## Cs3In6Sb2As4 in Immm
r2SCAN+rVV10 results
bulk modulus: 24 GPa

## PrDyBiO4Cl in P4mm
DFT-HSE06 results
remark: 4f moments left out
magnetization M: 0.00 μB per atom

## Ba2YAg5S6 in C2/m
DFT-r2SCAN results
atomic volume: 23.3 Å^3/atom

## Be7SiN6 in P-4m2
DFT-r2SCAN results
atomic volume: 7.2 Å^3/atom

## Nd4Ti3O12 in R-3
DFT-r2SCAN results
atomic volume: 11.9 Å^3/atom

## BeGaBO4 in R3
DFT-r2SCAN results
ρ_calc: 4.09 g cm⁻³
E_compound − E_competing phases: 16 meV per atom
cohesive energy per atom: 5.96 eV/atom

## MgHf3S6 in C2/m, (10-1) slab
r2SCAN+rVV10 results
surface energy: 0.71 J/m^2

## K2InAlSn4 in Cc, temperature: 900, bands: hse06, carriers: electrons, doping: 19
r2SCAN's bands fitted to HSE06's (with spin-orbit coupling) results
band-gap energy of the bands employed, from HSE06 with spin-orbit coupling (SOC): 0.82 eV